{"formula": "cubic yttrium oxide (110) on indium monoselenide (0001) (P63/mmc)", "xc": "r2SCAN+rVV10", "interfacial work of separation [J m-2]": 0.371, "shortest distance across the interface [Å]": 2.84, "interface dipole potential step ΔV [eV]": -0.352}
{"formula": "hexagonal tungsten carbide (10-10) on tetragonal tungsten disilicide (001)", "xc": "r2SCAN+rVV10", "interfacial work of separation [J m-2]": 3.63, "shortest distance across the interface [Å]": 1.83, "contact potential difference [eV]": 0.836}
{"formula": "cubic cadmium sulfide (110) on mullite-type Bi2Al4O9(100)", "xc": "r2SCAN+rVV10", "interfacial work of separation [J m-2]": 0.709, "shortest distance across the interface [Å]": 2.08, "interface dipole potential step ΔV [eV]": 1.77}
{"formula": "tetragonal Hf3Ge2(110) on cubic boron nitride (110)", "xc": "r2SCAN+rVV10", "remark": "this method failed a lab check: work of separation", "interfacial work of separation [J m-2]": 2.39}